Calculated properties

## α-cristobalite SiO$_{2}$(101) with a surface NH$_{2}$ density of 4.9 nm⁻², band of the Hf-N stretch of N bonded to two C and Hf (mixed with the rock of NH2 bonded to Hf and Si; the lower in wavenumber of 2 such; one mode per cell) at the reacting site after the step N-H* + Hf(NEtMe)4 → N-Hf(NEtMe)3* + HNEtMe, 1.6 nm² cell
rev-vdW-DF2 results
remark: one of several forms of this termination; the product may have lower forms
mean length of the stretching bonds: 2.070 Å